DFT results

crystal & system & functional & remark & result \\
\hline
α-cristobalite SiO2(101) with 4.9 single silanols per nm² & band of the bend of OH bonded to Si (mixed with the motion of the slab's own bonds; the lower in wavenumber of 2 such; one mode per cell) at the reacting site after the step O-HfCl3* + MeNH2 → O-HfCl2(NHMe)* + HCl (earlier: HfCl4 binds at O-H and loses Cl as HCl), 1.6 nm² cell & rev-vdW-DF2 & not checked against measurements; the product may have lower forms; less sure, as it couples to atoms that were held & infrared intensity (per cell, field normal to the surface) 99 km/mol \\
bare AlN(10-10) & band of the rock of CH3 bonded to N (the higher in wavenumber of 2 such; 4 modes per cell) at the reacting site after the step Hf(NMe2)4 → Hf(NMe2)3* + NMe2*, 0.9 nm² cell & DFT (PBEsol) & not checked against measurements; the product may have lower forms; rough, from few k-points & infrared intensity (per cell, summed over both in-plane directions) 31 km/mol \\
clean Ru(0001) & band of the C-O stretch of O bonded to C and Ru (the higher in wavenumber of 2 such; one mode per cell) at the reacting site before the step W(CO)5* → W(CO)4* + CO* (earlier: W(CO)6 dissociates at its bond to CO), slab model with a cell area of 1.0 nm² & rev-vdW-DF2 & not checked against measurements & infrared intensity (per cell, field normal to the surface) 1.3 km/mol \\
Ir(111), with a quarter layer of O in fcc hollows (2×2) & band of the C-C stretch of CH bonded to two C and Ru (the lower in wavenumber of 2 such; one mode per cell) at the reacting site after the step RuCp2 → Ru(C5H5)* + C5H5*, 1.0 nm² cell & rev-vdW-DF2 & not checked against measurements; the product may have lower forms & infrared intensity (per cell, field normal to the surface) 3.8 km/mol \\
clean (-111) facet of m-HfO2 & band of the symmetric C-H stretch of CH3 bonded to N (the lower in wavenumber of 2 such; 2 modes per cell) at the reacting site after the step SiMe2(NMe2)2 → SiMe2(NMe2)* + NMe2*, slab model with a cell area of 1.3 nm² & r²SCAN+rVV10 & not checked against measurements; the product may have lower forms & infrared intensity (per cell, field normal to the surface) 97 km/mol \\
(2×1)-reconstructed Si(100) surface with each dimer atom capped by a single H & band of the twist of CH2 bonded to C and N (one mode per cell) at the reacting site after the step Si-H* + Hf(NEtMe)4 → Si-NEtMe* + HfH(NEtMe)3, slab model with a cell area of 1.2 nm² & DFT (PBEsol) & not checked against measurements; the product may have lower forms & infrared intensity (per cell, field normal to the surface) 1.1 km/mol \\
bare p(2x2) Ge(100) slab with buckled Ge–Ge dimers & band of the Ge-N stretch of N bonded to two C and Ge (mixed with the motion of the slab's own bonds; the lower in wavenumber of 2 such; one mode per cell) at the reacting site after the step Hf(NEtMe)4 → Hf(NEtMe)3* + NEtMe*, slab model with a cell area of 1.3 nm² & r²SCAN+rVV10 & not checked against measurements; the product may have lower forms & infrared intensity (per cell, field normal to the surface) 0.9 km/mol \\
amorphous Al2O3 with 7.2 OH per nm² & band of the symmetric Si-C stretch of CH3 bonded to Si (mixed with the Al-O stretch of O bonded to Al and Si; one mode per cell) at the reacting site after the step O-H* + SiMe3(NMe2) → O-SiMe3* + HNMe2, 1.1 nm² cell & r²SCAN+rVV10 & not checked against measurements; one small patch, and a learned potential made the glass; the product may have lower forms & infrared intensity (per cell, field normal to the surface) 6.0 km/mol \\
amorphous InGaZnO4 surface carrying 6.9 × 10¹⁴ OH/cm² & band of the bend of OH bonded to two Zn (one mode per cell) at the reacting site before the step O-H* + MoO2Cl2 → O-MoO2Cl* + HCl, slab model with a cell area of 1.2 nm² & DFT (PBEsol) & not checked against measurements; one small patch, and a learned potential made the glass; rough, from few k-points & infrared intensity (per cell, summed over both in-plane directions) 140 km/mol \\
clean W(110) & band of the antisymmetric N-C stretch of CH3 bonded to N (mixed with the rock of CH3 bonded to N; the lower in wavenumber of 2 such; one mode per cell) at the reacting site after the step SiMe3(NMe2) → SiMe3* + NMe2*, slab model with a cell area of 1.1 nm² & rev-vdW-DF2 & not checked against measurements; the product may have lower forms & infrared intensity (per cell, field normal to the surface) 0.0 km/mol \\
clean Co(0001) & band of the C-N stretch of NH bonded to C and two Co (one mode per cell) at the reacting site after the step aniline → NHPh* + H* (aniline dissociates at a bond to H), slab model with a cell area of 0.8 nm² & rev-vdW-DF2 & not checked against measurements; the product may have lower forms & infrared intensity (per cell, field normal to the surface) 0.7 km/mol \\
(0001) surface of β-Si3N4 bearing 6.0 NH2 and 6.0 NH per square nanometer & band of the skeletal bend at CH bonded to two C and Ru (mixed with the skeletal bend at Ru bonded to six C and N; skeletal bend at C bonded to O and Ru; the lower in wavenumber of 2 such; 2 modes per cell) at the reacting site after the step Ru(chd)(CO)3 → Ru(chd)(CO)2* + CO (chd = 1,3-cyclohexadiene), slab model with a cell area of 1.5 nm² & rev-vdW-DF2 & not checked against measurements; the product may have lower forms & infrared intensity (per cell, field normal to the surface) 8.3 km/mol \\
clean Rh(111) & band of the skeletal bend at Mo bonded to five F and three Rh (mixed with the skeletal bend at Rh bonded to F and 9 Rh; skeletal bend at Rh bonded to F, Mo and 9 Rh; the lower in wavenumber of 2 such; one mode per cell) at the reacting site after the step MoF6 → MoF5* + F*, slab model with a cell area of 1.0 nm² & rev-vdW-DF2 & not checked against measurements; the product may have lower forms & infrared intensity (per cell, field normal to the surface) 0.0 km/mol \\
half a monolayer of O in threefold-hollow sites on Mo(110), 2×1 & band of the bend of OH bonded to three Mo (mixed with the Mo-O stretch of OH bonded to three Mo; the lower in wavenumber of 2 such; one mode per cell) at the reacting site after the step H2O → OH* + H* (H2O dissociates at a bond to H), slab model with a cell area of 1.1 nm² & rev-vdW-DF2 & not checked against measurements; the product may have lower forms & infrared intensity (per cell, field normal to the surface) 4.9 km/mol \\
diamond (111) face with all top-layer carbon atoms singly terminated by hydrogen & band of the rock of CH3 bonded to N (mixed with the antisymmetric Hf-N stretch of N bonded to two C and Hf; the 4th highest in wavenumber of 4 such; 3 modes per cell) at the reacting site after the step C-H* + Hf(NMe2)4 → C-Hf(NMe2)3* + HNMe2, slab model with a cell area of 0.9 nm² & rev-vdW-DF2 & not checked against measurements; the product may have lower forms & infrared intensity (per cell, field normal to the surface) 2.7 km/mol \\
bare GaAs(110) & band of the antisymmetric deformation of CH3 bonded to Si (mixed with the antisymmetric deformation of CH3 bonded to N; umbrella of CH3 bonded to N; 7 modes per cell) at the reacting site after the step SiMe3(NMe2) → SiMe3* + NMe2*, 1.4 nm² cell & rev-vdW-DF2 & not checked against measurements; the product may have lower forms & infrared intensity (per cell, field normal to the surface) 5.8 km/mol \\
cubic (zinc-blende) ZnS(110) with H2S adsorbed two-thirds molecularly and one-third dissociatively as SH and H, at one molecule per surface Zn site & band of the scissor of SH2 bonded to Zn (the lower in wavenumber of 2 such; one mode per cell) at the reacting site after the step S-H* + SiMe3(NMe2) → S-SiMe3* + HNMe2, slab model with a cell area of 1.2 nm² & rev-vdW-DF2 & not checked against measurements; the product may have lower forms & infrared intensity (per cell, field normal to the surface) 0.2 km/mol \\